The band of the bend of OH bonded to two Zn (mixed with the bend of OH bonded to Ga; the higher in wavenumber of 2 such; one mode per cell) at the reacting site before the step O-SiH3* + H2O → O-SiH2(OH)* + H2 (earlier: SiH3(NiPr2) binds at O-H and loses NiPr2 as HNiPr2) on a-InGaZnO4 with 6.9 surface OH sites per nm² (1.2 nm² supercell) was studied in PBEsol (remark: not checked against measurements; one small patch, and a learned potential made the glass), where its surface-normal component of the infrared intensity per cell equals 1.4 km/mol.
Within rev-vdW-DF2//r2SCAN+rVV10, O2 over fluorinated c-In2O3(111) (bixbyite, 10.1 F per nm²) (adsorbed as the whole molecule, 0.56 per square nanometre) (remark: not checked against measurements; one of several forms of this termination) is found to have a ΔE_ads (negative means binding) of -0.18 eV.
Ir incorporated on the Zr sublattice (IrZr) in baddeleyite (zirconia) (spin state with total moment 2 μB for defect charge +1 and 1 μB for defect charge 0) was studied in r²SCAN (remark: the spin is unsure), where its mass-weighted structural difference ΔQ = (Σ m_i ΔR_i²)^½ between charge states +1 and 0 equals 1.69 amu^½ Å and its ΔR_max between charge states +1 and 0 equals 0.12 Å.
The vacancy-P pair (VO–PSi) in zircon (ZrSiO4) (charge 0, spin 1/2, about Cs symmetry, nucleus: Zr with 7 O at 2.12 to 2.28 Å, 3.67 Å from the atom with the most spin) was studied in r2SCAN on HSE06 geometries, where its integrated spin magnetization in the atom's Voronoi volume equals 0.169 electrons.
a bilayer of GaSe-type In2SeTe (Te-In-In-Se from the bottom) on GaSe-type In2SeTe (Se-In-In-Te from the bottom) in AbbA BccB stacking (sites lettered from the bottom, anions in capitals) was studied in r2SCAN+rVV10 (remark: not checked against measurements), where its vdW gap d_vdW (atomic plane to atomic plane) equals 3.429 Å, its electrostatic potential step Δφ across the slab (vacuum above minus below) equals -27.7 mV, its rigid-layer shear mode frequency equals 11.5 cm^-1, its rigid-layer compressional mode frequency equals 20.6 cm^-1, its difference in mean electrostatic potential at the atomic sites (upper layer minus lower) equals -27.9 mV and its sheet density of electrons donated by the lower layer to the upper layer equals 0.83 ×10¹² cm⁻².
The band of the antisymmetric C-H stretch of CH3 bonded to N (2 modes per cell) at the reacting site after the step SiMe3(NMe2) → SiMe3* + NMe2* on pristine Rh(111) (1.0 nm² supercell) was studied in rev-vdW-DF2 (remark: the product may have lower forms), where its average interatomic distance in the bonds that stretch equals 1.106 Å.
The 36 Ga atoms in amorphous gallium-zinc oxide (1:1 Ga:Zn) (quenched structure 7, no defects) was studied in HSE06 on r2SCAN geometries (remark: such values missed their lab check; a learned potential made the glass), where its site-averaged absolute value of C_Q for ⁷¹Ga (all Ga sites) equals 17.2 MHz, its ⁷¹Ga QCC C_Q (mean magnitude over the 31 atoms with oxygen coordination number 4) equals 17.2 MHz and its ⁷¹Ga QCC C_Q (mean magnitude over the 4 atoms with oxygen coordination number 5) equals 18.1 MHz.
Within PBEsol ΔSCF on r2SCAN+rVV10 geometries, a C atom (in C10H14IrO4; bonded to H and 2 C; C-C 1.40 to 1.42 Å) of the adsorbed product of the step O-H* + Ir(acac)3 → O-Ir(acac)2* + Hacac on hydroxylated α-Al2O3(0001), with 15.3 bridging OH per nm² (coverage 0.73 per nm²) (remark: not checked against measurements; the product may have lower forms) is found to have a core-level C 1s binding-energy shift (relative to C bonded to H and 2 C in gaseous Ir(acac)3) of -1.62 eV.
Within ωB97M-V without VV10//ωB97X-D3(BJ), gaseous Mg(NEtMe)2 (name: bis(ethylmethylamido)magnesium) (remark: not checked against measurements) is found to have a rotationally averaged electronic polarisability in the static limit of 17.9 Å³.
C incorporated on the Al sublattice (CAl) in aluminum nitride (AlN) (M_tot = 0 μ_B at q = -1, M_tot = 1 μ_B at q = -2, metastable state at q = -1) was studied in r²SCAN (remark: it has rearranged away from the named sites; one charge is never the lowest (negative U); such energies were too low in their lab check), where its vertical optical transition energy for electron ionization at q = -2 equals 2.01 eV and its vertical luminescence energy for valence-band hole capture, initial defect charge -2 equals 2.89 eV.
Within LC-ωPBE-D3(BJ)/SMD//B3LYP-D4, Ge–Sn bond cleavage in GeH2(OH)-SnH3 (a cluster model of GeSn) by F⁻ in aqueous solution (3 extra explicit H2O, [etchant] = 1 M, direct route, no adduct) (remark: this method missed its lab check; the change with temperature is unreliable) is found to have a log10 k (Eyring, per bond, k in s⁻¹, 80 °C, 1 M etchant) of -8.7.
Within PBEsol on HSE06 geometries, interstitial O next to interstitial O in cubic Y2O3 (Ia-3) (charge -1, spin 1/2, about C1 symmetry, nucleus: Y with 7 O at 2.22 to 2.47 Å, 2.31 Å from the atom with the most spin) (remark: this charge is never the stable one) is found to have an integrated spin magnetization in the atom's Voronoi volume of 0.010 electrons.
Cl_ad on the Si-terminated NiSi2(111) slab already bearing 3.5 N(CH3)2 adsorbates per nm² (1.15 nm² surface supercell) was studied in optB88-vdW//rev-vdW-DF2 (remark: the same calculation in rev-vdW-DF2 missed its lab check on clean surfaces), where its binding energy to the surface (negative if bound) equals -3.46 eV and its change in adsorption energy relative to the clean surface (positive = weaker binding) equals 0.11 eV.
Within rev-vdW-DF2 on r2SCAN+rVV10 geometries, the reaction Si-Si + HBr → Si-Br + H-Si of one molecule with one Si-Si bond in a-Si:H with C_H = 10 at.% (simulation cell: H12Si108) (one bond chosen as typical (2.29 Å), attacked Si coordinated by 1 H and 3 Si, leaving Si by 4 Si, angles to the bond 103°, 113°, 123°) (remark: the same calculation in r2SCAN+rVV10 missed its lab check on reaction energies; a learned potential made the glass; other bonds change too; some cells of the glass have a lower form; the attacked bond doesn't fully break) is found to have an energy of the product minus that of the free molecule plus the empty glass of 0.65 eV.
Pt migration by the vacancy mechanism in NbC (Fm-3m) (on Nb's site, paired with a vacancy of Nb) was studied in r²SCAN, where its Bader charge on Pt in the most stable configuration equals 0.44 e, its magnetic moment of Pt in the lowest-energy state equals 0 μB, its ground-state relaxation volume equals -2.9 Å³ and its shortest Pt-C distance in the lowest-energy state equals 2.17 Å.
Interstitial H in luzonite Ga3AlAs4 (P-43m) (an ordered alloy) was studied in r2SCAN with HSE06 band edges (remark: a lower state may be missing; such peaks were too low in GaN), where its emission peak energy for radiative electron capture in charge state 0 equals 0.86 eV.
The Cr-In pair (Cr_{i}–In_{Si}) in silicon (Si) (spin state with total moment 4 μB for defect charge +1 and 5 μB for defect charge 0) was studied in r²SCAN, where its mass-weighted structural difference ΔQ = (Σ m_i ΔR_i²)^½ between charge states +1 and 0 equals 1.37 amu^½ Å and its ΔR_max between charge states +1 and 0 equals 0.09 Å.
Within DD-r2SCAN, the H-vacancy pair (H_{i}–V_{As}) in gallium arsenide (GaAs) (M_tot = 0 μ_B at q = +2, M_tot = 1 μ_B at q = +1, metastable state at q = +1) (remark: one charge is never the lowest (negative U); other motions may carry the capture; such barriers missed their lab check, and real ones can be far lower) is found to have a Marcus barrier for electron capture in charge state +2 of 0.01 eV.
Within r2SCAN+rVV10, Al2Se2Te monolayer, α-In2Se3 structure, selenium-aluminum-tellurium-aluminum-selenium from the bottom (polar starting point (bottom metal in tetrahedra, top metal in octahedra), relaxed) (remark: not checked against measurements; another form is lower than the polar one) is found to have an Al–Se bond length at 4-coordinated Al of 2.47 Å, an Al–Te bond length at 4-coordinated Al of 2.52 Å, an Al–Se bond length at 6-coordinated Al of 2.51 Å and an Al–Te bond length at 6-coordinated Al of 2.84 Å.
Within r2SCAN + transition-state theory, interstitial H in amorphous In-Ga oxide (In:Ga = 1:1) (180-atom sample no. 6) (remark: a learned potential made the glass; the activation energy is too high, to judge by measurements) is found to have a defect diffusivity at 100 °C in charge state +1, as log10(D in cm²/s) of -18.9, a defect diffusivity at 200 °C in charge state +1, as log10(D in cm²/s) of -15.2 and a defect diffusivity at 300 °C in charge state +1, as log10(D in cm²/s) of -12.8.
HF2⁻-induced rupture of the Si–Si bond in the model SiGe cluster Si(OH)3-Si(SiH3)(GeH3)2 in water (3 additional explicit water molecules, 1 M etchant, associative mechanism) was studied in ωB97M-V/SMD//B3LYP-D4 (remark: this method missed its lab check), where its electronic energy change from the isolated reactants to the product complex equals -169.4 kJ mol⁻¹.
A Zn atom (bonded to 4 O at 1.93 to 2.12 Å) in amorphous indium-zinc oxide (1:5 In:Zn) (quenched structure 4, no defects) was studied in r²SCAN (remark: such values missed their lab check; a learned potential made the glass), where its ⁶⁷Zn quadrupolar coupling constant C_Q equals 21.4 MHz and its asymmetry η_Q of the quadrupole coupling tensor equals 0.18.
the reaction SiH3N(CH3)2* → SiH2N(CH3)2* + H* on Si-terminated PtSi(011) (axes b < a < c) precovered with 3.8 CH2CHCH2 per nm² (1.58 nm² surface supercell) was studied in RPBE//rev-vdW-DF2 (remark: the reactant is unbound in this method, so this means little), where its forward barrier E_a,fwd, referenced to the adsorbed reactant equals 1.34 eV.
Within RPBE//rev-vdW-DF2, the reaction Mo(C6H6)2* → Mo(C6H6)* + C6H6* on Si-terminated tetragonal MoSi2(112) precovered with 6.1 Cl per nm² (1.65 nm² cell) (remark: the surface itself rearranges; includes a transfer of charge that depends on the cell, and is probably overstated; the barrier may be too high, as the path starts above the reactants' lowest state; the layer rearranges into a higher form than its reference, and a lower one may exist; the search may have missed a lower arrangement of the layer; may include a further rebuilding of the surface; only an estimate, as no saddle converged) is found to have a forward barrier E_a,fwd, referenced to the adsorbed reactant of 3.88 eV.